First-principles data

[r2SCAN] ordered Cd₀.₂₅Zn₀.₇₅S (#160): volume = 20.9 Å³/atom